Calculated properties

Compound; Space group; System; Theory; Remark; Result; experimental value
iridium tungsten oxide IrWO5; #38; +0.8% biaxial strain in the (001) plane; PBE; -; "electronic DOS in a window of about ±0.2 eV centered on the Fermi energy 0.278 states/eV per atom; largest local magnetic moment (spin contribution) 0.000 μ_B; strain energy 2.607 meV per atom; average in-plane stress (σxx + σyy)/2 (tensile > 0) 4.243 GPa"; -
Mn6IrPd; P-6m2; -; PBE; -; electronic DOS in a window of about ±0.2 eV centered on the Fermi energy 0.773 states/eV per atom; -
tetragonal CsO2; -; +1% biaxial strain in the (001) plane; PBEsol; -; "electronic DOS in a window of about ±0.2 eV centered on the Fermi energy 2.187 states/eV per atom; Fermi velocity averaged over the Fermi surface 1.011 10⁵ m/s; strain energy 0.716 meV per atom; average in-plane stress (σxx + σyy)/2 (tensile > 0) 0.517 GPa"; -
SrRuO3; I4/mcm; -; r²SCAN; -; "electronic DOS in a window of about ±0.2 eV centered on the Fermi energy 0.241 states/eV per atom; near-EF spin polarization -94.39 %; largest local magnetic moment (spin contribution) 1.113 μ_B"; SrRuO3 (perovskite, Pnma): ordered moment = 1.4 μB (for Ru, neutron diffraction)
Sn3Si5; P3m1; on the lattice of Ge3Si5; LAK; -; electronic DOS in a window of about ±0.2 eV centered on the Fermi energy 0.200 states/eV per atom; -
Ti3IrSi4; Pm; -1% biaxial strain in the (001) plane; PBEsol; -; "electronic DOS in a window of about ±0.2 eV centered on the Fermi energy 0.571 states/eV per atom; strain energy 2.313 meV per atom; average in-plane stress (σxx + σyy)/2 (tensile > 0) -2.482 GPa"; -
ilmenite-type AgBiO3; -; -0.8% biaxial strain in the (0001) plane; PBEsol; doubtful; electronic DOS in a window of about ±0.2 eV centered on the Fermi energy 0.232 states/eV per atom; -
Ti; Fm-3m; -; PBE; -; "electronic DOS in a window of about ±0.2 eV centered on the Fermi energy 1.718 states/eV per atom; Fermi velocity averaged over the Fermi surface 3.392 10⁵ m/s; shear modulus (VRH average) 36.90 GPa; E_VRH 99.31 GPa; C11 132.3 GPa; C12 94.81 GPa"; "Ti (P63/mmc): shear modulus = 43 GPa (approximate); Ti (hcp, P63/mmc): Young's modulus = 116 GPa (293 K)"
SbBN2; #35; -; LDA; -; "electronic DOS in a window of about ±0.2 eV centered on the Fermi energy 0.376 states/eV per atom; Fermi velocity averaged over the Fermi surface 4.457 10⁵ m/s"; -
AgCuAl2; P-6m2; -1% biaxial strain in the (0001) plane; r²SCAN; -; "electronic DOS in a window of about ±0.2 eV centered on the Fermi energy 0.208 states/eV per atom; average in-plane stress (σxx + σyy)/2 (tensile > 0) -2.489 GPa"; -
PtNi2; I4/mmm; -; PBE; -; "electronic DOS in a window of about ±0.2 eV centered on the Fermi energy 1.562 states/eV per atom; Fermi velocity averaged over the Fermi surface 2.862 10⁵ m/s; near-EF spin polarization -70.81 %; largest local magnetic moment (spin contribution) 0.747 μ_B"; -
Pt-Ni compound PtNi3; #10; at 12 GPa; PBE; -; "electronic DOS in a window of about ±0.2 eV centered on the Fermi energy 1.376 states/eV per atom; Fermi velocity averaged over the Fermi surface 2.772 10⁵ m/s; near-EF spin polarization -49.66 %; largest local magnetic moment (spin contribution) 0.661 μ_B"; -
B2 AuZn; #221; -; PBEsol; -; "electronic DOS in a window of about ±0.2 eV centered on the Fermi energy 0.238 states/eV per atom; Fermi velocity averaged over the Fermi surface 14.54 10⁵ m/s; directionally averaged bare plasma frequency 9.475 eV; (ρλ)_avg over directions 8.184 10⁻¹⁶ Ω m²"; -
ZrSi2CGe2; #44; -; LDA; -; electronic DOS in a window of about ±0.2 eV centered on the Fermi energy 0.154 states/eV per atom; -
Ir-Cu compound IrCu; #187; on the lattice of NiCu; PBEsol; -; "electronic DOS in a window of about ±0.2 eV centered on the Fermi energy 0.887 states/eV per atom; Fermi velocity averaged over the Fermi surface 3.966 10⁵ m/s"; -
lead titanium tantalum oxide Pb2TiTaO6; #123; +0.5% uniaxial strain along [100]; PBEsol; -; "electronic DOS in a window of about ±0.2 eV centered on the Fermi energy 0.293 states/eV per atom; near-EF spin polarization 16.24 %; strain energy 0.230 meV per atom; uniaxial stress (tension positive) 1.456 GPa"; -
Pt-Cu compound PtCu2; #139; -; PBE; -; "electronic DOS in a window of about ±0.2 eV centered on the Fermi energy 0.385 states/eV per atom; Fermi velocity averaged over the Fermi surface 7.698 10⁵ m/s"; -
RuCo2Si6; P-3m1; at 5 GPa; PBE; -; electronic DOS in a window of about ±0.2 eV centered on the Fermi energy 0.353 states/eV per atom; -
strontium silver manganese arsenide SrAgMnAs2; #119; -; optB88-vdW; -; "electronic DOS in a window of about ±0.2 eV centered on the Fermi energy 0.267 states/eV per atom; near-EF spin polarization 72.25 %; largest local magnetic moment (spin contribution) 3.707 μ_B"; -
Ru2AsSe; #25; on the lattice of Ru2AsS; PBEsol; -; "electronic DOS in a window of about ±0.2 eV centered on the Fermi energy 0.502 states/eV per atom; Fermi velocity averaged over the Fermi surface 3.839 10⁵ m/s"; -
Ta3GeSi5; Cm; on the lattice of W3GeSi5; AM05; -; electronic DOS in a window of about ±0.2 eV centered on the Fermi energy 0.264 states/eV per atom; -
hafnium zirconium ruthenium nitride Hf2ZrRuN4; #47; on the lattice of Hf2TiRuN4; PBE; -; electronic DOS in a window of about ±0.2 eV centered on the Fermi energy 0.344 states/eV per atom; -
B2 MgSc; -; -; PBEsol; -; "electronic DOS in a window of about ±0.2 eV centered on the Fermi energy 1.236 states/eV per atom; Fermi velocity averaged over the Fermi surface 3.171 10⁵ m/s; shear modulus (VRH average) 30.54 GPa; E_VRH 76.69 GPa; C11 67.99 GPa; C12 44.48 GPa"; -
Si7C; #215; -3% biaxial strain in the (001) plane; PBEsol; -; "electronic DOS in a window of about ±0.2 eV centered on the Fermi energy 0.108 states/eV per atom; strain energy 19.97 meV per atom; average in-plane stress (σxx + σyy)/2 (tensile > 0) -6.309 GPa"; -
iron antimonide FeSb; #194; -; PBEsol; -; "electronic DOS in a window of about ±0.2 eV centered on the Fermi energy 0.883 states/eV per atom; Fermi velocity averaged over the Fermi surface 3.293 10⁵ m/s; near-EF spin polarization -38.08 %; largest local magnetic moment (spin contribution) 1.223 μ_B"; -
AgCu2Al; F-43m; -; PBEsol; -; "electronic DOS in a window of about ±0.2 eV centered on the Fermi energy 0.265 states/eV per atom; Fermi velocity averaged over the Fermi surface 12.37 10⁵ m/s"; -
lithium scandium iron oxide LiScFe2O4; #123; at 8 GPa; PBE; -; "electronic DOS in a window of about ±0.2 eV centered on the Fermi energy 0.443 states/eV per atom; near-EF spin polarization -58.46 %; largest local magnetic moment (spin contribution) 2.423 μ_B"; -
TaMoS2Se2; P3m1; -3% biaxial strain in the (0001) plane; PBE+D3(BJ); -; "electronic DOS in a window of about ±0.2 eV centered on the Fermi energy 0.441 states/eV per atom; strain energy 28.28 meV per atom; average in-plane stress (σxx + σyy)/2 (tensile > 0) -7.953 GPa"; -
D0a NbNi3; -; -; vdW-DF-cx; -; electronic DOS in a window of about ±0.2 eV centered on the Fermi energy 0.662 states/eV per atom; -
zirconium titanium molybdenum nitride Zr2TiMoN4; #119; +2% biaxial strain in the (001) plane; SCAN; -; electronic DOS in a window of about ±0.2 eV centered on the Fermi energy 0.558 states/eV per atom; -
PbSi3C6; #160; -; LDA; -; electronic DOS in a window of about ±0.2 eV centered on the Fermi energy 0.184 states/eV per atom; -
B2 TiCu; -; started as CsCl type; AM05; -; "electronic DOS in a window of about ±0.2 eV centered on the Fermi energy 1.856 states/eV per atom; Fermi velocity averaged over the Fermi surface 2.022 10⁵ m/s"; -